DFT results

- TlMnTeO6 in P312, no. 149: r²SCAN states at the Fermi level per eV per atom of its element (Tl 6s) 0.83, states at the Fermi level per eV per atom of its element (Tl 6p) 0.012, states at the Fermi level per eV per atom of its element (Mn 3d) 0.25, states at the Fermi level per eV per atom of its element (Te 5s) 0.012, states at the Fermi level per eV per atom of its element (Te 5p) 0.029, states at the Fermi level per eV per atom of its element (O 2p) 0.11
- Y3MgPd12 in P4/mmm, no. 123: r²SCAN states at the Fermi level per eV per atom of its element (Y 4d) 0.42, states at the Fermi level per eV per atom of its element (Pd 4d) 0.56
- CaNi4P2 in R-3m: r²SCAN states at the Fermi level per eV per atom of its element (Ca 3d) 0.27, states at the Fermi level per eV per atom of its element (Ni 3d) 0.65, states at the Fermi level per eV per atom of its element (P 3p) 0.37
- ScZrIn in P63/mmc, no. 194: r²SCAN states at the Fermi level per eV per atom of its element (Sc 3d) 0.39, states at the Fermi level per eV per atom of its element (Zr 4d) 0.57, states at the Fermi level per eV per atom of its element (In 5s) 0.005, states at the Fermi level per eV per atom of its element (In 5p) 0.17
- C14 LuRu2: r²SCAN states at the Fermi level per eV per atom of its element (Lu 5d) 0.34, states at the Fermi level per eV per atom of its element (Lu 4f) 0.007, states at the Fermi level per eV per atom of its element (Ru 4d) 1.23
- MgRu2Ge2 in P4/mbm: r²SCAN states at the Fermi level per eV per atom of its element (Ru 4d) 0.61, states at the Fermi level per eV per atom of its element (Ge 4s) 0.013, states at the Fermi level per eV per atom of its element (Ge 4p) 0.15
- Hf3FeIr2 in Cmmm, no. 65: r²SCAN states at the Fermi level per eV per atom of its element (Hf 5d) 0.44, states at the Fermi level per eV per atom of its element (Fe 3d) 0.40, states at the Fermi level per eV per atom of its element (Ir 5d) 0.56
- Te3Se in Im-3m, no. 229: r2SCAN+rVV10 states at the Fermi level per eV per atom of its element (Te 5s) 0.029, states at the Fermi level per eV per atom of its element (Te 5p) 0.50, states at the Fermi level per eV per atom of its element (Se 4p) 0.46
- Mo2Ni6P3 in Pmmn, no. 59: r²SCAN states at the Fermi level per eV per atom of its element (Mo 4d) 1.17, states at the Fermi level per eV per atom of its element (Ni 3d) 0.60, states at the Fermi level per eV per atom of its element (P 3p) 0.14
- EuCu(SeO3)2 in C2/c, no. 15: r2SCAN+U states at the Fermi level per eV per atom of its element (Eu 5d) 0.030, states at the Fermi level per eV per atom of its element (Eu 4f) 4.46, states at the Fermi level per eV per atom of its element (Cu 3d) 1.44, states at the Fermi level per eV per atom of its element (Se 4p) 0.019, states at the Fermi level per eV per atom of its element (O 2p) 0.10
- Y5Ta2O12 in C2/m, no. 12: r²SCAN states at the Fermi level per eV per atom of its element (Y 4d) 0.008, states at the Fermi level per eV per atom of its element (Ta 5d) 0.42, states at the Fermi level per eV per atom of its element (O 2p) 0.023
- BaHf2N3 in Immm, no. 71: r²SCAN states at the Fermi level per eV per atom of its element (Ba 5d) 0.44, states at the Fermi level per eV per atom of its element (Hf 5d) 0.46, states at the Fermi level per eV per atom of its element (N 2p) 0.051
- MgCo2Si in P4/mmm, no. 123: r²SCAN states at the Fermi level per eV per atom of its element (Co 3d) 0.29, states at the Fermi level per eV per atom of its element (Si 3p) 0.097
- YCo3Si7 in R-3c, no. 167: r²SCAN states at the Fermi level per eV per atom of its element (Y 4d) 0.092, states at the Fermi level per eV per atom of its element (Co 3d) 0.26, states at the Fermi level per eV per atom of its element (Si 3p) 0.088
- Sr2Pd15Au2 in R-3m: r²SCAN states at the Fermi level per eV per atom of its element (Sr 4d) 0.16, states at the Fermi level per eV per atom of its element (Pd 4d) 1.15, states at the Fermi level per eV per atom of its element (Au 5d) 0.15
- Cs4UNp3Se8 in R-3m, no. 166: r2SCAN+rVV10 states at the Fermi level per eV per atom of its element (U 6d) 0.036, states at the Fermi level per eV per atom of its element (U 5f) 0.33, states at the Fermi level per eV per atom of its element (Np 6d) 0.035, states at the Fermi level per eV per atom of its element (Np 5f) 0.021, states at the Fermi level per eV per atom of its element (Se 4p) 0.011